According to r²SCAN ΔSCF on r²SCAN+rVV10 geometries, an O atom (bonded to Si and Ge of the surface) of reacted O3 (split into 2 × O (on Si) and O (on Ge and Si)) on (100)-oriented Si$_{0.5}$Ge$_{0.5}$ in the 2×1 dimer reconstruction with one chemisorbed Cl at every dimer atom (coverage 0.82 per nm²) (remark: not checked against measurements; one random arrangement of the alloy; other products may be lower) has a core-level O 1s binding-energy shift (relative to O bonded to O in gaseous O3) of -5.14 eV, an initial-state part of the O 1s shift (relative to O bonded to O in gaseous O3) of -2.04 eV and a final-state (screening) part of the O 1s shift (relative to O bonded to O in gaseous O3) of -3.10 eV. At the LAK ΔSCF on r²SCAN geometries level, the O atom (of those within 4 Å) whose 1s level changes most at an O vacancy holding one H (charge -1; with two electrons trapped on metals) in amorphous multicomponent oxide with In, Ga and Zn cations in a mole ratio of 2:1:3 (remark: not checked against measurements; a learned potential made the glass; without the cell's charged background, about 0.2 eV higher per unit of positive charge; most sites may ionize in a larger cell; some sites aren't minima in HSE06; some sites include a lasting rearrangement of the glass; most sites are probably less stable than at charge +1) shows a core-level O 1s binding-energy shift (relative to its element's mean in the defect-free film, mean over 25 sites) of -0.34 eV, a core-level O 1s binding-energy shift (relative to its element's mean in the defect-free film, lowest of 25 sites) of -1.14 eV, a core-level O 1s binding-energy shift (relative to its element's mean in the defect-free film, highest of 25 sites) of 0.35 eV, a core-level O 1s binding-energy shift (relative to its element's mean in the defect-free film, mean over the 3 sites where it's bonded to 1 In, 1 Ga and 2 Zn) of 0.19 eV and a core-level O 1s binding-energy shift (relative to its element's mean in the defect-free film, mean over the 5 sites where it's bonded to 1 In and 2 Zn) of -0.69 eV. According to r²SCAN ΔSCF on HSE06+D3(BJ) geometries, an O atom (bonded to 3 Hf at 1.97 to 2.20 Å; 2.1 Å from the defect's centre; 3.3 Å into the amorphous HfO2 from the interface) at an O vacancy (charge 0; 4.2 Å into the amorphous HfO2 from the interface) in a stack of amorphous HfO2 on monolayer WS2 (remark: atoms' shifts narrowly missed their lab check; one small model of the interface) has a core-level O 1s binding-energy shift (relative to the same atom without the defect) of 0.37 eV. At the r²SCAN ΔSCF level, an O atom (neighbours Ga at 1.87 Å (which has 5 O), Zn at 1.88 Å (4 O), Zn at 1.90 Å (5 O); 3.7 Å from the defect) at an O vacancy holding one H (charge +1; as H on metal; the missing O was bonded to 1 In and 3 Zn; nearest metals Zn at 1.9 Å, Zn at 2.3 Å, Zn at 2.5 Å, In at 2.8 Å and Zn at 3.8 Å) in amorphous multicomponent oxide with In, Ga and Zn cations in a mole ratio of 2:1:2 (remark: not checked against measurements; a learned potential made the glass; without the cell's charged background, about 0.2 eV higher per unit of positive charge) shows a core-level O 1s binding-energy shift (relative to its element's mean in the defect-free film) of -0.45 eV. At the r²SCAN ΔSCF on r²SCAN+rVV10 geometries level, an O atom (bonded to P, and to Ru of the surface) of intact adsorbed BuPO3H2 on clean Ru(0001) surface (coverage 0.63 per nm²) (remark: not checked against measurements) shows a core-level O 1s binding-energy shift (relative to O bonded to P in gaseous BuPO3H2, after adding the adsorbate-free surface's work function) of -0.25 eV, an initial-state part of the O 1s shift (relative to O bonded to P in gaseous BuPO3H2, after adding the adsorbate-free surface's work function) of 2.41 eV and a final-state (screening) part of the O 1s shift (relative to O bonded to P in gaseous BuPO3H2, after adding the adsorbate-free surface's work function) of -2.66 eV. At the HSE06 ΔSCF on r²SCAN geometries level, an O atom (neighbours Ga at 1.82 Å (which has 4 O), Ga at 1.85 Å (4 O), In at 2.15 Å (5 O); 3.75 Å from the defect) at an O vacancy (charge +2; the missing O was bonded to 1 In, 1 Ga and 2 Zn; nearest metals Zn at 1.9 Å, Ga at 2.2 Å, In at 2.6 Å, Zn at 2.7 Å and Zn at 3.0 Å) in amorphous InGaZnO4 of low density (4.75 g/cm³) (remark: not checked against measurements; a learned potential made the glass; includes a lasting rearrangement of the glass; without the cell's charged background, about 0.2 eV higher per unit of positive charge) shows a core-level O 1s binding-energy shift (relative to its element's mean in the defect-free film) of 0.24 eV. According to HSE06 ΔSCF, an O atom (bonded to 3 In at 2.06 to 2.28 Å; 3.4 Å from the defect's centre; 5.4 Å into the amorphous In2O3 from the interface) at Al on In's site with added H (charge +1; 3.5 Å into the amorphous In2O3 from the interface) in a stack of amorphous In$_2$O$_3$ capped with amorphous HfO$_2$ (remark: atoms' shifts narrowly missed their lab check; one small model of the interface; includes a wider rearrangement of the stack) has a core-level O 1s binding-energy shift (relative to the same atom without the defect) of 0.33 eV. According to HSE06 ΔSCF on HSE06+D3(BJ) geometries, an O atom (bonded to 2 Hf at 1.97 to 1.98 Å with an angle of 102°; 0.0 Å from the defect's centre; 1.2 Å into the amorphous HfO2 from the interface) at an O dangling bond (backed by two Hf) (charge -1; 1.2 Å into the amorphous HfO2 from the interface) in a stack of 1L MoS$_2$ covered by amorphous HfO$_2$ (remark: atoms' shifts narrowly missed their lab check; one small model of the interface) has a core-level O 1s binding-energy shift (relative to the same atom without the defect) of -2.68 eV. At the HSE06 ΔSCF level, an O atom (bonded to 1 Ga at 1.85 Å, 2 Zn at 1.91 to 2.08 Å and 1 In at 2.40 Å; 2.4 Å from the defect's centre; 3.5 Å into the amorphous InGaZn4O7 from the interface) at an O vacancy (charge +2; 2.7 Å into the amorphous InGaZn4O7 from the interface) in a stack of amorphous InGaZn$_4$O$_7$ capped with amorphous HfO$_2$ (remark: atoms' shifts narrowly missed their lab check; one small model of the interface; includes a wider rearrangement of the stack) shows a core-level O 1s binding-energy shift (relative to the mean line inside the amorphous InGaZn4O7 without the defect) of 0.74 eV. At the PBEsol ΔSCF on HSE06 geometries level, an O atom (bonded to 2 Al at 1.76 to 1.86 Å and 1 Ga at 1.83 Å; 3.3 Å from the defect's centre; 0.1 Å into the amorphous Al2O3 from the interface) at an O vacancy with added NH (charge 0; 0.6 Å into the amorphous Al2O3 from the interface) in a stack of amorphous InGa$_3$Zn$_2$O$_8$ capped with amorphous Al$_2$O$_3$ (remark: atoms' shifts narrowly missed their lab check; one small model of the interface; includes a wider rearrangement of the stack) shows a core-level O 1s binding-energy shift (relative to the mean line inside the amorphous Al2O3 without the defect) of 0.15 eV, an initial-state part of the O 1s shift (relative to the mean line inside the amorphous Al2O3 without the defect) of 0.50 eV and a final-state (screening) part of the O 1s shift (relative to the mean line inside the amorphous Al2O3 without the defect) of -0.35 eV. At the HSE06 ΔSCF on r²SCAN geometries level, an O atom (neighbours Ga at 1.84 Å (which has 4 O), Ga at 1.86 Å (4 O), Zn at 2.01 Å (4 O); 2.18 Å from the defect) at an O vacancy (charge +2; the missing O was bonded to 2 Ga and 1 Zn; nearest metals Ga at 2.0 Å, Ga at 2.3 Å, Ga at 2.6 Å, Zn at 2.7 Å and In at 3.4 Å) in amorphous multicomponent oxide with In, Ga and Zn cations in a mole ratio of 1:4:1 (remark: not checked against measurements; a learned potential made the glass; includes a lasting rearrangement of the glass; without the cell's charged background, about 0.2 eV higher per unit of positive charge) shows a core-level O 1s binding-energy shift (relative to its element's mean in the defect-free film) of 0.43 eV. At the HSE06 ΔSCF on r²SCAN+rVV10 geometries level, an O atom (bonded to O, and to N of the surface) of intact adsorbed O3 on HfO$_2$(001) (monoclinic, aminated, 3.8 bridging NH$_2$ + 3.8 bridging OH per nm²) (coverage 0.95 per nm²) (remark: not checked against measurements; the surface is metastable, as it has a lower form; at best metastable, as a reacted form is lower; a bond of the surface opens; less sure, as electrons probably drifted into a level that the hole pulls down) shows a core-level O 1s binding-energy shift (relative to O bonded to O in gaseous O3) of -3.12 eV. According to r²SCAN ΔSCF, an O atom (neighbours Ga at 1.86 Å (which has 4 O), Ga at 1.86 Å (4 O), In at 2.19 Å (5 O); 3.72 Å from the defect) at an O vacancy (charge 0; the missing O was bonded to 1 In and 2 Ga; nearest metals Ga at 1.6 Å, In at 1.7 Å, Ga at 1.9 Å, Ga at 3.0 Å and Ga at 3.4 Å) in amorphous ternary oxide containing indium and gallium in a mole ratio of 1 to 2 (remark: not checked against measurements; a learned potential made the glass) has a core-level O 1s binding-energy shift (relative to its element's mean in the defect-free film) of 0.27 eV. According to HSE06 ΔSCF, an O atom (bonded to 3 Al at 1.75 to 1.88 Å; 4.2 Å from the defect's centre; 5.3 Å into the amorphous Al2O3 from the other interface) at interstitial H (charge +1; 5.1 Å into the amorphous Al2O3 from the interface) in a stack of amorphous SiO$_2$ capped with amorphous Al$_2$O$_3$ (remark: atoms' shifts narrowly missed their lab check; one small model of the interface; includes a wider rearrangement of the stack) has a core-level O 1s binding-energy shift (relative to the mean line inside the amorphous Al2O3 without the defect) of 0.97 eV. According to r²SCAN ΔSCF, an O atom (neighbours Ga at 1.86 Å (which has 4 O), Ga at 1.88 Å (4 O), Zn at 2.04 Å (4 O); 3.5 Å from the defect) at an O vacancy (charge 0; the missing O was bonded to 2 Ga and 1 Zn; nearest metals Ga at 1.2 Å, Ga at 1.7 Å, Zn at 2.7 Å, Ga at 3.1 Å and Zn at 3.3 Å) in amorphous ternary oxide containing gallium and zinc in a mole ratio of 1 to 1 (remark: not checked against measurements; a learned potential made the glass) has a core-level O 1s binding-energy shift (relative to its element's mean in the defect-free film) of 0.27 eV. At the LAK ΔSCF on r²SCAN geometries level, the O atom (of those within 4 Å) whose 1s level changes most at an O vacancy holding two H (charge 0) in amorphous multicomponent oxide with In, Ga and Zn cations in a mole ratio of 5:1:3 (remark: not checked against measurements; a learned potential made the glass; some sites include a lasting rearrangement of the glass) shows a core-level O 1s binding-energy shift (relative to its element's mean in the defect-free film, mean over 6 sites) of -0.17 eV, a core-level O 1s binding-energy shift (relative to its element's mean in the defect-free film, lowest of 6 sites) of -0.96 eV, a core-level O 1s binding-energy shift (relative to its element's mean in the defect-free film, highest of 6 sites) of 0.40 eV and a scatter (1σ) of the core-level O 1s binding-energy shift (over 6 sites) of 0.57 eV.